r2SCAN+rVV10 gives InSe2Y (R-3m) an electron DOS mass of 3.12 m₀, an electron effective mass in the lightest direction of 0.50 m₀, a m*e along the heaviest axis of 6.42 m₀, an energy of the next band above the CBM at the same k-point, relative to the CBM of 0.11 eV, a hole DOS mass of 0.26 m₀ and a lowest hole effective mass in any crystal direction of 0.13 m₀.

r2SCAN meta-GGA predicts that As2HgO6 (P-31m) has an electron DOS mass of 0.23 m₀, an electron effective mass in the lightest direction of 0.23 m₀, a m*e along the heaviest axis of 0.24 m₀, an energy of the next band above the CBM at the same k-point, relative to the CBM of 4.06 eV, a hole DOS mass of 6.98 m₀ and a lowest hole effective mass in any crystal direction of 0.74 m₀.

In the lab, O4SnZn2 (Fd-3m) shows an electron mass of 0.23 m_e. r2SCAN meta-GGA predicts that O4SnZn2 (Pbam) has an electron DOS mass of 0.216 m₀, an electron effective mass in the lightest direction of 0.212 m₀, a m*e along the heaviest axis of 0.232 m₀, an energy of the next band above the CBM at the same k-point, relative to the CBM of 2.65 eV, a hole DOS mass of 9.411 m₀ and a lowest hole effective mass in any crystal direction of 3.96 m₀.

r2SCAN+rVV10 predicts that Sn2P2Se6 (R-3) has an electron DOS mass of 0.42 m₀, an electron effective mass in the lightest direction of 0.28 m₀, a m*e along the heaviest axis of 1.17 m₀, an energy of the next band above the CBM at the same k-point, relative to the CBM of 1.13 eV, a hole DOS mass of 2.25 m₀ and a lowest hole effective mass in any crystal direction of 0.44 m₀.

r2SCAN+rVV10 predicts that BaN2Si (Cmce) has an electron DOS mass of 2.40 m₀, an electron effective mass in the lightest direction of 0.78 m₀, a m*e along the heaviest axis of 1.13 m₀, an energy of the next band above the CBM at the same k-point, relative to the CBM of 0.40 eV, a hole DOS mass of 1.24 m₀ and a lowest hole effective mass in any crystal direction of 0.67 m₀.

r2SCAN+rVV10 predicts that CdI2-type S2Si (P-3m1) has an electron DOS mass of 2.36 m₀, an electron effective mass in the lightest direction of 0.27 m₀, a m*e along the heaviest axis of 4.34 m₀, an energy of the next band above the CBM at the same k-point, relative to the CBM of 3.67 eV, a hole DOS mass of 3.98 m₀ and a lowest hole effective mass in any crystal direction of 0.41 m₀.

r2SCAN meta-GGA gives Rb4TiO4 (I-4) an electron DOS mass of 0.64 m₀, an electron effective mass in the lightest direction of 0.59 m₀, a m*e along the heaviest axis of 0.76 m₀, an energy of the next band above the CBM at the same k-point, relative to the CBM of 2.96 eV, a hole DOS mass of 21.44 m₀ and a lowest hole effective mass in any crystal direction of 16.52 m₀.

r2SCAN+rVV10 predicts that ISY (Pmmn) has an electron DOS mass of 2.46 m₀, an electron effective mass in the lightest direction of 0.99 m₀, a m*e along the heaviest axis of 2.70 m₀, an energy of the next band above the CBM at the same k-point, relative to the CBM of 0.19 eV, a hole DOS mass of 1.81 m₀ and a lowest hole effective mass in any crystal direction of 0.74 m₀.

r2SCAN+D4 predicts that HfNCl (R-3m) has an electron DOS mass of 3.12 m₀, a minimum CB to CB+1 separation ΔE_min around the CBM of 1.24 eV, an electron effective mass in the lightest direction of 0.60 m₀, an energy of the next band above the CBM at the same k-point, relative to the CBM of 1.27 eV, a hole DOS mass of 1.30 m₀ and a minimum splitting between the top two valence bands near the VBM of 1.41 eV.

r2SCAN+rVV10 predicts that Cl2PdS (P-1) has an electron DOS mass of 6.13 m₀, an electron effective mass in the lightest direction of 0.62 m₀, a m*e along the heaviest axis of 15.82 m₀, an energy of the next band above the CBM at the same k-point, relative to the CBM of 0.22 eV, a hole DOS mass of 10.01 m₀ and a lowest hole effective mass in any crystal direction of 1.47 m₀.

r2SCAN+rVV10 gives K2AgIn3Se6 (C2/c) an electron DOS mass of 0.21 m₀, an electron effective mass in the lightest direction of 0.20 m₀, a m*e along the heaviest axis of 0.25 m₀, an energy of the next band above the CBM at the same k-point, relative to the CBM of 0.72 eV, a hole DOS mass of 3.79 m₀ and a lowest hole effective mass in any crystal direction of 0.86 m₀.

r2SCAN+rVV10 gives ordered LiBa0.5Sr0.5Bi (P-3m1) an electron DOS mass of 1.20 m₀, an electron effective mass in the lightest direction of 0.29 m₀, a m*e along the heaviest axis of 1.17 m₀, an energy of the next band above the CBM at the same k-point, relative to the CBM of 0.88 eV, a hole DOS mass of 0.32 m₀ and a lowest hole effective mass in any crystal direction of 0.10 m₀.